Calculated properties

rhombohedral TlPrTe2 (R-3m) / r2SCAN+rVV10 (remark: 4f levels left out) / theoretical band gap 0.8 eV
triclinic La8PdTa7O31F (P1) / r2SCANh / theoretical band gap 2.2 eV
La4Rh3Pt9 (Pm-3m) / r2SCAN meta-GGA / theoretical band gap 0.0 eV
tetragonal Ti3Re2O10 (P4_2/mnm) / r2SCAN+U / theoretical band gap 0.6 eV
Sr2CoSi2O7 (P-421m) / HSE06 hybrid DFT / theoretical band gap 4.5 eV
rhombohedral Mg9Zn2As4Te5 (R-3m) / evGW0 / theoretical band gap 1.8 eV
rhombohedral ZnB2O4 (zinc metaborate) (R-3) / DD-r2SCANH with spin-orbit coupling / theoretical band gap 8.9 eV
monoclinic Ni30OsSi9 (C2/m) / r2SCAN meta-GGA / theoretical band gap 0.0 eV
ZnGa2GeAs4 (I-42m) / r2SCAN+rVV10 / theoretical band gap 0.8 eV
pyrochlore Tm2Pt2O7 / r2SCAN+rVV10 (remark: 4f levels left out) / theoretical band gap 2.0 eV
trigonal TaMoTeF15 (P-3) / HSE06 hybrid DFT / theoretical band gap 4.2 eV
cubic TlGa26SbAs26 (F-43m) / r2SCANh / theoretical band gap 1.3 eV
Pt2Br3F5 (P2/c) / HSE06 hybrid DFT / theoretical band gap 2.4 eV
Ni(NO3)2 (Pa-3) / r2SCAN+U+rVV10 / theoretical band gap 3.8 eV
tetragonal MgGaAlSnN4 (P-42_1c) / HSE06 hybrid DFT / theoretical band gap 1.9 eV
orthorhombic Ca3Sc8ThO16 (Pmn2_1) / r2SCAN meta-GGA / theoretical band gap 0.0 eV